Simulation summary

When the La_{Hf}–H_{i} center in ferroelectric orthorhombic hafnium dioxide (charge +1, spin 1/2, about C1 symmetry, nucleus: Hf with 7 O at 2.02 to 2.26 Å, 4.02 Å from the atom with the most spin) is calculated with DD-PBE0 on HSE06 geometries (remark: a lower, rearranged state exists; the electron may be partly the host's own), the ∫(ρ↑ − ρ↓) dV over the atom's Voronoi cell is 0.007 electrons.